Computed values

Q: What does DFT-r2SCAN give for an O atom (bonded to 1 In and 2 Ga; 3.77 Å from the defect) at interstitial H (charge -1; as H on metal; nearest metals In at 1.8 Å, In at 2.0 Å, Ga at 2.7 Å, In at 3.5 Å and In at 3.6 Å) in amorphous In-Ga mixed oxide with a molar In-to-Ga ratio of 2:1 (remark: such values missed their lab check; a learned potential made the glass; usually not the lowest form at this charge; includes a lasting rearrangement of the glass)?
A: The quadrupole coupling C_Q of ¹⁷O is 5.40 MHz and the field-gradient asymmetry η is 0.43.

Task: estimate the HSE06 on r2SCAN geometries result for an O atom (bonded to 4 In; 2.70 Å from the defect) at an O vacancy holding one H (charge -1; as H on metal; the missing O was bonded to 3 In and 1 Zn; nearest metals In at 1.8 Å, In at 2.3 Å, Zn at 2.7 Å, In at 3.7 Å and In at 3.8 Å) in amorphous In-Zn oxide (In:Zn = 2:1) (remark: such values missed their lab check; a learned potential made the glass; it may ionize in a larger cell; metals trap two of the electrons, and in HSE06 such forms are almost never as stable as charge +1).
Answer: quadrupole coupling C_Q of ¹⁷O 2.25 MHz

Q: What does HSE06 on r2SCAN geometries give for an O atom (bonded to 1 In and 3 Ga; to 1 In and 2 Ga without the defect; 2.70 Å from the defect) at an O vacancy with two H 3.9 and 4.1 Å away (charge 0; as two H on metals; the missing O was bonded to 3 Ga; the metals nearest to the vacant site are Ga at 2.1 Å, Ga at 2.1 Å, Ga at 2.8 Å, Ga at 2.9 Å and Ga at 2.9 Å) in amorphous In-Ga mixed oxide with a molar In-to-Ga ratio of 1:5 (remark: such values missed their lab check; a learned potential made the glass; includes a lasting rearrangement of the glass)?
A: The quadrupole coupling C_Q of ¹⁷O is 2.23 MHz.

Task: estimate the DFT-r2SCAN result for an O atom (bonded to 3 Ga at 1.83 to 1.98 Å) (the lower in coupling of 2 such) in am-Ga<sub>2</sub>O<sub>3</sub> (pristine structure from quench run 8) (remark: such values missed their lab check; a learned potential made the glass).
Answer: quadrupole coupling C_Q of ¹⁷O 4.29 MHz and field-gradient asymmetry η 0.59

Task: estimate the LAK on r2SCAN geometries result for an O atom (bonded to 3 Ga; 3.28 Å from the defect) at interstitial H (charge +1; as a hydroxyl; nearest metals Ga at 2.3 Å, Zn at 2.3 Å, Ga at 2.7 Å, Ga at 3.0 Å and Ga at 3.6 Å) in amorphous Ga-Zn mixed oxide with a molar Ga-to-Zn ratio of 5:1 (remark: such values missed their lab check; a learned potential made the glass).
Answer: quadrupole coupling C_Q of ¹⁷O 4.98 MHz

Task: estimate the LAK on r2SCAN geometries result for an O atom (bonded to 3 In and 1 Zn; 3.61 Å from the defect) at interstitial H (charge -1; as a hydroxyl; nearest metals In at 2.6 Å, In at 2.6 Å, In at 2.8 Å, In at 2.9 Å and Zn at 2.9 Å) in amorphous InGaZnO_x (In/Ga/Zn molar ratio 10/1/1) (remark: such values missed their lab check; a learned potential made the glass; metals trap two of the electrons, and in HSE06 such forms are almost never as stable as charge +1; includes a lasting rearrangement of the glass; the sign means little, as η is near 1).
Answer: quadrupole coupling C_Q of ¹⁷O 1.60 MHz

Q: What does DFT-r2SCAN give for an O atom (bonded to 1 In, 1 Ga and 1 Zn; 3.02 Å from the defect) at an O vacancy (charge 0; the missing O was bonded to 2 In and 2 Zn; nearest metals In at 1.3 Å, Zn at 2.1 Å, In at 2.4 Å, Zn at 3.1 Å and Zn at 3.1 Å) in amorphous InGaZnO_x (In/Ga/Zn molar ratio 2/1/3) (remark: such values missed their lab check; a learned potential made the glass)?
A: The quadrupole coupling C_Q of ¹⁷O is 5.08 MHz and the field-gradient asymmetry η is 0.40.

Task: estimate the LAK on r2SCAN geometries result for an O atom (bonded to 1 Ga and 2 Zn; 3.13 Å from the defect) at an O vacancy (charge 0; the missing O was bonded to 2 Ga and 1 Zn; nearest metals Ga at 1.5 Å, Ga at 1.6 Å, Zn at 1.6 Å, Zn at 3.7 Å and Ga at 3.8 Å) in amorphous Ga-Zn mixed oxide with a molar Ga-to-Zn ratio of 2:1 (remark: such values missed their lab check; a learned potential made the glass; the sign means little, as η is near 1).
Answer: quadrupole coupling C_Q of ¹⁷O -4.96 MHz

Q: What does HSE06 on r2SCAN geometries give for an O atom (bonded to 2 In and 2 Ga at 1.92 to 2.52 Å) in amorphous In-Ga-Zn oxide (In:Ga:Zn = 1:2:1) (defect-free, quenched sample 8) (remark: such values missed their lab check; a learned potential made the glass)?
A: The quadrupole coupling C_Q of ¹⁷O is -4.13 MHz.

Task: estimate the LAK on r2SCAN geometries result for an O atom (bonded to 4 Zn; 3.91 Å from the defect) at an O vacancy holding one H (charge -1; as H on metal; the missing O was bonded to 1 Ga and 3 Zn; nearest metals Ga at 1.6 Å, Zn at 1.8 Å, Zn at 2.1 Å, Zn at 2.7 Å and Ga at 3.2 Å) in amorphous Ga-Zn mixed oxide with a molar Ga-to-Zn ratio of 1:5 (remark: such values missed their lab check; a learned potential made the glass; metals trap two of the electrons, and in HSE06 such forms are almost never as stable as charge +1).
Answer: quadrupole coupling C_Q of ¹⁷O -2.08 MHz

Q: What does HSE06 on r2SCAN geometries give for an O atom (bonded to 2 In and 2 Zn; 3.31 Å from the defect) at an O vacancy (charge 0; the missing O was bonded to 2 In and 1 Zn; nearest metals In at 1.6 Å, Zn at 1.6 Å, In at 2.1 Å, Zn at 2.9 Å and Zn at 3.2 Å) in amorphous In-Zn mixed oxide with a molar In-to-Zn ratio of 1:2 (remark: such values missed their lab check; a learned potential made the glass; the sign means little, as η is near 1)?
A: The quadrupole coupling C_Q of ¹⁷O is -2.61 MHz.

Task: estimate the DFT-r2SCAN result for an O atom (bonded to 1 Ga and 2 Zn; 3.43 Å from the defect) at interstitial H (charge +1; as a hydroxyl; nearest metals Ga at 2.4 Å, Zn at 2.6 Å, Ga at 2.7 Å, Ga at 2.9 Å and Zn at 3.0 Å) in amorphous InGaZnO_x (In/Ga/Zn molar ratio 1/3/2) (remark: such values missed their lab check; a learned potential made the glass).
Answer: quadrupole coupling C_Q of ¹⁷O 4.65 MHz and field-gradient asymmetry η 0.28

Q: What does DFT-r2SCAN give for an O atom (bonded to 2 Ga and 1 Zn; 3.92 Å from the defect) at an O vacancy holding one H (charge +1; as H on metal; the missing O was bonded to 1 Ga and 2 Zn; nearest metals Ga at 1.7 Å, Zn at 2.0 Å, Zn at 2.1 Å, Ga at 3.0 Å and Zn at 3.4 Å) in amorphous Ga-Zn oxide (Ga:Zn = 1:2) (remark: such values missed their lab check; a learned potential made the glass)?
A: The quadrupole coupling C_Q of ¹⁷O is 4.46 MHz and the field-gradient asymmetry η is 0.50.

Task: estimate the HSE06 on r2SCAN geometries result for an O atom (bonded to 4 In; 2.46 Å from the defect) at interstitial H (charge -1; as a hydroxyl; nearest metals In at 2.6 Å, In at 2.7 Å, In at 2.8 Å, In at 2.8 Å and In at 2.9 Å) in am-In<sub>2</sub>O<sub>3</sub> (remark: such values missed their lab check; a learned potential made the glass; metals trap two of the electrons, and in HSE06 such forms are almost never as stable as charge +1; includes a lasting rearrangement of the glass).
Answer: quadrupole coupling C_Q of ¹⁷O 4.48 MHz

Task: estimate the HSE06 on r2SCAN geometries result for an O atom (bonded to 3 In and 1 Zn at 1.99 to 2.22 Å) in amorphous In-Zn mixed oxide with a molar In-to-Zn ratio of 5:1 (pristine structure from quench run 5) (remark: such values missed their lab check; a learned potential made the glass).
Answer: quadrupole coupling C_Q of ¹⁷O -1.24 MHz

Q: What does LAK on r2SCAN geometries give for an O atom (bonded to 2 Ga and 1 Zn; 3.72 Å from the defect) at interstitial H (charge +1; as a hydroxyl; nearest metals Zn at 2.4 Å, Zn at 2.6 Å, Zn at 2.8 Å, Ga at 2.9 Å and In at 3.0 Å) in amorphous InGaZnO_x (In/Ga/Zn molar ratio 1/1/2) (remark: such values missed their lab check; a learned potential made the glass; includes a lasting rearrangement of the glass)?
A: The quadrupole coupling C_Q of ¹⁷O is 4.37 MHz.

Task: estimate the DFT-r2SCAN result for an O atom (bonded to 2 Ga and 1 Zn; 3.10 Å from the defect) at an O vacancy holding one H (charge +1; as H on metal; the missing O was bonded to 1 Ga and 2 Zn; nearest metals Ga at 1.7 Å, Zn at 2.0 Å, Zn at 2.2 Å, Zn at 2.9 Å and Zn at 3.8 Å) in amorphous Ga-Zn oxide (Ga:Zn = 1:1) (remark: such values missed their lab check; a learned potential made the glass).
Answer: quadrupole coupling C_Q of ¹⁷O 4.81 MHz and field-gradient asymmetry η 0.35

Task: estimate the LAK on r2SCAN geometries result for an O atom (bonded to 2 In and 1 Ga; 3.92 Å from the defect) at an O vacancy (charge +2; the missing O was bonded to 2 In and 1 Ga; nearest metals In at 1.6 Å, Ga at 2.6 Å, In at 2.6 Å, Ga at 3.1 Å and Ga at 3.6 Å) in amorphous In-Ga mixed oxide with a molar In-to-Ga ratio of 1:2 (remark: such values missed their lab check; a learned potential made the glass; includes a lasting rearrangement of the glass).
Answer: quadrupole coupling C_Q of ¹⁷O 3.84 MHz

Task: estimate the HSE06 on r2SCAN geometries result for an O atom (bonded to 4 In at 2.07 to 2.33 Å) in amorphous InGaZnO_x (In/Ga/Zn molar ratio 2/1/1) (pristine structure from quench run 8) (remark: such values missed their lab check; a learned potential made the glass; the sign means little, as η is near 1).
Answer: quadrupole coupling C_Q of ¹⁷O -1.28 MHz

Q: What does HSE06 on r2SCAN geometries give for an O atom (bonded to 2 In and 1 Ga; 3.43 Å from the defect) at interstitial H (charge +1; as a hydroxyl; nearest metals Zn at 2.4 Å, In at 2.6 Å, In at 2.7 Å, In at 2.8 Å and In at 3.4 Å) in amorphous In-Ga-Zn oxide (In:Ga:Zn = 3:1:1) (remark: such values missed their lab check; a learned potential made the glass)?
A: The quadrupole coupling C_Q of ¹⁷O is 5.54 MHz.

Task: estimate the HSE06 on r2SCAN geometries result for an O atom (bonded to 1 In and 3 Zn; 2.81 Å from the defect) at an O vacancy with one H 3.6 Å away (charge -1; as H on metal; the missing O was bonded to 4 Zn; the metals nearest to the vacant site are Zn at 1.6 Å, In at 1.6 Å, Zn at 1.9 Å, Zn at 3.3 Å and Zn at 3.5 Å) in amorphous InGaZnO_x (In/Ga/Zn molar ratio 1/3/6) (remark: such values missed their lab check; a learned potential made the glass; metals trap two of the electrons, and in HSE06 such forms are almost never as stable as charge +1).
Answer: quadrupole coupling C_Q of ¹⁷O -1.54 MHz

Q: What does DFT-r2SCAN give for an O atom (bonded to 2 Ga and 1 Zn; 3.32 Å from the defect) at an O vacancy (charge +2; the missing O was bonded to 2 In, 1 Ga and 1 Zn; nearest metals Ga at 2.0 Å, In at 2.1 Å, Zn at 2.2 Å, In at 2.2 Å and In at 3.4 Å) in amorphous InGaZnO_x (In/Ga/Zn molar ratio 3/2/1) (remark: such values missed their lab check; a learned potential made the glass)?
A: The quadrupole coupling C_Q of ¹⁷O is 5.71 MHz and the field-gradient asymmetry η is 0.26.

Task: estimate the DFT-r2SCAN result for an O atom (bonded to 4 Zn; 3.11 Å from the defect) at interstitial H (charge -1; as a hydroxyl; nearest metals Zn at 2.3 Å, Zn at 2.4 Å, Zn at 2.5 Å, In at 2.9 Å and Zn at 2.9 Å) in amorphous InGaZnO_x (In/Ga/Zn molar ratio 5/1/6) (remark: such values missed their lab check; a learned potential made the glass; it may ionize in a larger cell; metals trap two of the electrons, and in HSE06 such forms are almost never as stable as charge +1; includes a lasting rearrangement of the glass).
Answer: quadrupole coupling C_Q of ¹⁷O -1.47 MHz and field-gradient asymmetry η 0.55

Q: What does HSE06 on r2SCAN geometries give for an O atom (bonded to 4 In; 3.30 Å from the defect) at an O vacancy (charge 0; the missing O was bonded to 3 In and 1 Zn; nearest metals Zn at 1.6 Å, In at 2.0 Å, In at 2.0 Å, In at 2.9 Å and In at 3.1 Å) in amorphous In-Zn oxide (In:Zn = 1:1) (remark: such values missed their lab check; a learned potential made the glass)?
A: The quadrupole coupling C_Q of ¹⁷O is -3.38 MHz.

Q: What does LAK on r2SCAN geometries give for an O atom (bonded to 2 In and 1 Ga; to 2 In and 2 Ga without the defect; 3.56 Å from the defect) at an O vacancy holding two H (charge +2; as one H on metal and a hydroxyl; the missing O was bonded to 3 Ga; nearest metals Ga at 1.5 Å, Zn at 2.9 Å, Ga at 3.0 Å, Ga at 3.0 Å and Ga at 3.0 Å) in amorphous InGaZnO_x (In/Ga/Zn molar ratio 1/4/1) (remark: such values missed their lab check; a learned potential made the glass; includes a lasting rearrangement of the glass)?
A: The quadrupole coupling C_Q of ¹⁷O is 4.65 MHz.

Task: estimate the HSE06 on r2SCAN geometries result for an O atom (bonded to 2 In and 2 Zn at 1.92 to 2.15 Å) in amorphous InGaZnO_x (In/Ga/Zn molar ratio 2/3/1) (pristine structure from quench run 8) (remark: such values missed their lab check; a learned potential made the glass).
Answer: quadrupole coupling C_Q of ¹⁷O -2.34 MHz

Q: What does HSE06 on r2SCAN geometries give for an O atom (bonded to 3 In; 2.93 Å from the defect) at an O vacancy holding one H (charge +1; as H on metal; the missing O was bonded to 3 In and 1 Ga; nearest metals In at 2.1 Å, In at 2.1 Å, Ga at 2.4 Å, In at 2.6 Å and In at 3.6 Å) in amorphous In-Ga oxide (In:Ga = 3:1) (remark: such values missed their lab check; a learned potential made the glass)?
A: The quadrupole coupling C_Q of ¹⁷O is 5.46 MHz.

Q: What does LAK on r2SCAN geometries give for an O atom (bonded to 1 In, 2 Ga and 1 Zn; 2.93 Å from the defect) at interstitial H (charge +1; as a hydroxyl; nearest metals Ga at 2.4 Å, Zn at 2.5 Å, Ga at 3.2 Å, Ga at 3.3 Å and In at 3.4 Å) in amorphous InGaZnO4 (cooled at 270 K/ps) (remark: such values missed their lab check; a learned potential made the glass)?
A: The quadrupole coupling C_Q of ¹⁷O is -1.62 MHz.

Task: estimate the DFT-r2SCAN result for an O atom (bonded to 3 In and 1 Zn at 1.97 to 2.23 Å) in amorphous InGaZnO_x (In/Ga/Zn molar ratio 2/1/2) (pristine structure from quench run 6) (remark: such values missed their lab check; a learned potential made the glass; the sign means little, as η is near 1).
Answer: quadrupole coupling C_Q of ¹⁷O -1.85 MHz and field-gradient asymmetry η 0.92